| crystal | symmetry | system | theory | remark | result | experiment |
|---|---|---|---|---|---|---|
| Ir2Mg5La | #71 | Mössbauer signal from 193Ir nuclei | r2SCAN | - | quadrupole splitting (QS) at the Ir site -1.70 mm/s; electric field gradient Vzz at Ir -11.0 ×10²¹ V/m²; EFG asymmetry parameter η at the Ir site 0.03 | - |
| orthorhombic CrBiO3 | - | - | r2SCAN | - | Néel temperature 105 K; T_ord (mean field) 148 K; Curie-Weiss temperature θCW -153 K; magnon band width 28 meV; spin-wave velocity along the fastest direction 9.9 km/s; slowest magnon speed 7.7 km/s | CrBiO3 (C2/c): Curie-Weiss temperature = -351 K (fit 250-400 K, Curie-Weiss fit); CrBiO3 (monoclinic, C2/c): Néel temperature = 110 K |
| vertical SnS/BiITe heterostructure of monolayers | - | - | r2SCAN+rVV10 with HSE06 band edges | this method failed a lab check: barrier for holes | valence band offset Ev(BiITe) − Ev(SnS) -0.588 eV | - |
| V4Ba2Te3O18 | #15 | on the r2SCAN structure | G0W0 from PBE | - | calculated band gap 4.67 eV | - |
| Zn3IrLa2Ge4 | #115 | Mössbauer signal from 193Ir nuclei | r2SCAN | - | quadrupole splitting (QS) at the Ir site -0.71 mm/s; electric field gradient Vzz at Ir -4.62 ×10²¹ V/m²; EFG asymmetry parameter η at the Ir site 0.00 | - |
| BiPO4(10-10)/InI(001) interface | - | - | r2SCAN+rVV10 | - | separation work 0.58 J m-2; interfacial dipole energy 0.43 eV | - |
| P4/mmm BaNb7O9(001) on Fm-3m PbF2(111) | - | - | r2SCAN+rVV10 with HSE06 band edges | this method failed a lab check: a barrier's change between two metals on one substrate | electron Schottky barrier 0.66 eV | - |
| Au2Ag5Te4 | #12 | Mössbauer signal from 197Au nuclei | r2SCAN+rVV10 | - | quadrupole splitting (QS) at the Au site 2.83 mm/s; electric field gradient Vzz at Au 26.6 ×10²¹ V/m²; EFG asymmetry parameter η at the Au site 0.08 | - |
| Ba6PdPt2Au | R3 | 197Au Mössbauer spectrum | r2SCAN | - | quadrupole splitting (QS) at the Au site -0.56 mm/s; electric field gradient Vzz at Au -5.30 ×10²¹ V/m²; EFG asymmetry parameter η at the Au site 0.00 | - |
| Np3MgNa4N8 | #166 | - | r2SCAN | - | ΔE_hull 24 meV atom⁻¹ | - |
| Y2Si2O7 | P21/m | N on O's site, site 2e at 0.99 0.25 0.34, in the growth that favours it most | r2SCAN with HSE06 band edges | - | formation energy ΔEf with the Fermi level at the center of the bandgap 1.22 eV | - |
| MgAuGa3 | P21/m | - | r2SCAN | - | electric field gradient Vzz at Au -12.7 ×10²¹ V/m²; EFG asymmetry parameter η at the Au site 0.22 | - |
| PdK2Br4 | #123 | hole-type charge carriers | HSE06 with spin–orbit coupling | - | absolute Seebeck coefficient S(T = 900 K) at doping level N = 1e+18 cm⁻³ 802 μV/K; absolute Seebeck coefficient S(T = 900 K) at doping level N = 1e+19 cm⁻³ 604 μV/K; absolute Seebeck coefficient S(T = 900 K) at doping level N = 1e+20 cm⁻³ 406 μV/K; absolute Seebeck coefficient S(T = 900 K) at doping level N = 1e+21 cm⁻³ 208 μV/K | - |
| CdCuAgGeSe4 | #82 | - | r2SCAN+rVV10 | - | single-axis rms displacement u_rms (Ag, 298 K) 0.186 Å; single-axis rms displacement u_rms (Cu, 298 K) 0.153 Å; single-axis rms displacement u_rms (Cd, 298 K) 0.148 Å; single-axis rms displacement u_rms (Ge, 298 K) 0.104 Å; single-axis rms displacement u_rms (Se, 298 K) 0.124 Å | - |
| Cu2HgSiTe3Se | Cm | - | GW (G0W0 from HSE06) | - | calculated lowest direct bandgap 1.00 eV; calculated SOC-corrected band gap 0.86 eV; calculated minimum direct band gap with spin-orbit coupling 0.91 eV | - |
| Pr(0001) deposited on SnS(100) | - | - | r2SCAN+rVV10 with HSE06 band edges | this method failed a lab check: a barrier's change between two metals on one substrate; 4f levels left out | electron Schottky barrier 0.07 eV | - |